Simulation summary

compound	symmetry	case	experimental value	method	remark	electron affinity [eV]
beta-Mo8O23	-	(001) face, outermost layer half a plane of O, subsurface MoO, half a plane of O and 2 O, from the bulk band edges	-	r2SCAN+U	-	6.2
La2TeS2	P-3m1	(0001) surface, ending in S over La, from the bulk band edges	-	r2SCAN+rVV10	-	3.8
Ba2Cu(PO4)2	C2/m, No. 12	(100) face, outermost layer half a plane of Cu, subsurface O, from the bulk band edges	-	HSE06	-	3.3
BaZrN2	P4/nmm, No. 129	(100) face, outermost layer BaZrN2, subsurface BaZrN2, from the bulk band edges	-	HSE06	-	1.2
ZnIn2SnP4	I-42m, No. 121	(101) face, outermost layer half a plane of Zn, subsurface P, from the bulk band edges	-	r2SCAN	-	4.2
κ-alumina	-	(010) face, outermost layer O, subsurface half a plane of O and Al, from the bulk band edges	Al2O3 (amorphous): electron affinity 3 eV	r2SCAN	-	2.3
Zn2MnTa2O8	C2/c, No. 15	(100) face, outermost layer Zn, subsurface O, from the bulk band edges	-	r2SCAN+U	-	1.8
Y3GaO6	Cmc21, No. 36	(010) face, outermost layer 2 O, subsurface O and 3 Y, from the bulk band edges	-	HSE06	-	2.5
Ga3AlP4	I-42m, No. 121	(102) face, outermost layer Ga3AlP4, subsurface Ga3AlP4, from the bulk band edges	-	r2SCAN	-	3.8
lithium sodium carbonate	P1, No. 1	(010) face, outermost layer Li, subsurface 2 Li, from the bulk band edges	-	HSE06	-	0.2
SrAs2O6	P63/mcm, No. 193	(10-10) face, outermost layer half a plane of SrO2, subsurface As, from the bulk band edges	-	r2SCAN	-	3.0
calciborite (CaB2O4)	Pccn	(100) surface, ending in CaO (out of CaO3) over B, 2 O (out of CaO3), B2O2 and CaO3, from the bulk band edges	-	r2SCAN	The electron affinity lies outside the usual range, so it may be wrong	-3.2
C4H14Br4N2Pb	P-1, No. 2	(-111) face, outermost layer Br, subsurface HBr, from the bulk band edges	-	r2SCAN+rVV10	-	3.2
Na3Y(CO3)3	Ama2, No. 40	(010) face, outermost layer O, subsurface O and NaCO, from the bulk band edges	-	r2SCAN	-	0.7
MnFeO(BO3)	Pnma, No. 62	(010) face, outermost layer half a plane of MnFeO(BO3), subsurface MnFeO(BO3), from the bulk band edges	-	r2SCAN+U	-	3.8
orthorhombic bismuth chromite	-	(010) face, outermost layer half a plane of BiO, subsurface O, from the bulk band edges	-	HSE06	-	1.7
Ba2SrCaSe4	P2/m	(111) surface, ending in Ba2SrCaSe4 over Ba2SrCaSe4, from the bulk band edges	-	HSE06	-	2.1
cubic germanium telluride	Fm-3m, No. 225	(111) face, outermost layer half a plane of Ge, subsurface Te, from the bulk band edges	GeTe (R3m): electron affinity 4.2 eV (2e+20 carriers per cm³, from Al-Al2O3-GeTe junction, tunnelling)	r2SCAN+rVV10	-	4.3
BaSn3O4	P-62c	(21-30) surface, ending in Sn (out of Sn2O2) over Sn, 2 O, Sn (out of BaSnO), 2 O, 2 Sn (out of Sn2O2), Sn and BaO, from the bulk band edges	-	r2SCAN	-	2.9
Bi3O2Se3	I4/mmm, No. 139	(101) face, outermost layer Bi, subsurface O, Se and Bi, from the bulk band edges	-	HSE06	-	3.9
BaGa2Se4	Cccm, No. 66	(011) face, outermost layer 2 Se, subsurface BaGa2, from the bulk band edges	-	r2SCAN+rVV10	-	3.9
AgAlTeSe	Cc, No. 9	(110) face, outermost layer Ag, subsurface Te, from the bulk band edges	-	HSE06	-	3.6
Mg3Nb6O11	P-3m1, No. 164	(01-11) face, outermost layer Nb4O5, subsurface Mg, from the bulk band edges	-	r2SCAN	-	3.1
Cu9O2(PO4)4(OH)2	P-1	(01-1) surface, ending in O over Cu, from the bulk band edges	-	HSE06	-	3.9
Ba3SrTa2O9	P-3m1, No. 164	(01-12) face, outermost layer half a plane of O, subsurface Ta, from the bulk band edges	-	HSE06	-	1.2
cinnabar-type mercury selenide	-	(10-10) face, outermost layer Se, subsurface Hg, from the bulk band edges	-	HSE06	-	4.5
orthorhombic distrontium silicide	Pnma, No. 62	(101) face, outermost layer Sr, subsurface Si, from the bulk band edges	-	HSE06	-	2.0
cesium hydrosulfide	I4/m, No. 87	(110) face, outermost layer H, subsurface Cs2S2, from the bulk band edges	-	HSE06	-	0.4
farringtonite-type MgCo2(PO4)2	-	(010) face, outermost layer half a plane of Mg, subsurface O, from the bulk band edges	-	r2SCAN+U	-	2.8
Cu2InAlS4	I-4, No. 82	(110) face, outermost layer S, subsurface CuAl, from the bulk band edges	-	HSE06	-	4.2
CuAl2AsSe2	I-4m2, No. 119	(001) face, outermost layer half a plane of Cu, subsurface Se, from the bulk band edges	-	HSE06	-	3.6
Cu2InGaSe4	I-4, No. 82	(101) face, outermost layer Se, subsurface In, Se and Ga, from the bulk band edges	-	HSE06	-	4.6